Computed values

* 4H-SiC(0001) with 1 ML of H (one atop each surface Si), HfCl4 adsorbed, supercell area of 0.98 nm²: optB88-vdW//r2SCAN+rVV10 (remark: not checked against measurements; on the hexagonally stacked one of this polytype's two terraces) molecular adsorption energy (negative if bound) -0.44 eV
* Pca2_1 Hf0.5Zr0.5O2:(Al,Ce) with 6.25% Al and 3.12% Ce on the cation sublattice and 1.56% charge-compensating V_O on the O sublattice, fully relaxed, one Zr15Hf14Al2CeO63 SQS, lowest unconstrained polarization switching pathway found for 32 f.u.: PBEsol (remark: not checked against measurements) switching barrier 24.3 meV per formula unit
* amorphous In-Ga mixed oxide with a molar In-to-Ga ratio of 1:1, O atom (of a hydroxyl; neighbours In at 2.13 Å (which has 6 O), In at 2.16 Å (5 O), Ga at 2.28 Å (6 O); H at 0.985 Å; 0.99 Å from the defect) at interstitial H (charge +1; as a hydroxyl; nearest metals In at 2.6 Å, Ga at 2.8 Å, In at 2.8 Å, Ga at 3.0 Å and Ga at 3.0 Å): r2SCAN ΔSCF (remark: a learned potential made the glass; without the cell's charged background, about 0.2 eV higher per unit of positive charge) core-level O 1s binding-energy shift (relative to its element's mean in the defect-free film) 1.45 eV
* interstitial H in a stack of monoclinic HfO2(010) between Mo(110) electrodes with 5.6 more O per nm², interface #1, 1.6 Å from the electrode's outermost atomic layer, 9.4×10¹³/cm²: HSE06 (remark: one site in one model; only its sign was checked against measurements) shift of the electron barrier (positive if the effective work function rises) 0.17 eV